## diamond cubic elemental silicon, gold at a substitutional site neighboring selenium at a substitutional site (Au_{Si}–Se_{Si}), charge 0, spin 1/2, about Cs symmetry, nucleus: Se with 3 Si at 2.42 Å and 1 Au at 2.76 Å, part of the defect, 2.76 Å from the atom with the most spin
DD-PBE0 on HSE06 geometries results
remark: sensitive to the k-mesh
net spin on the atom (in its Voronoi cell): 0.010 electrons

## clean c-TaN(100) with a distorted structure, surface Ta atom (bonded to 4 N, and to Cl of the adsorbate; 0.1 Å above the adsorbate-free surface's top heavy atom) beside reacted SiCl2 (split into ClSi (on N and Ta) and Cl (on Ta)), 0.65 nm⁻² coverage
PBEsol ΔSCF on r²SCAN+rVV10 geometries results
remark: its lab check passed, but had no case like this; the thin slab distorts; the surface is metastable, as it has a lower form; includes a rearrangement of the slab; the slab is probably too thin, so it may be 0.4 eV off; its calibration, in a metal, may not carry over; other products may be lower
core-level Ta 4f7/2 binding energy (from the Fermi level, calibrated to one measured line): 23.84 eV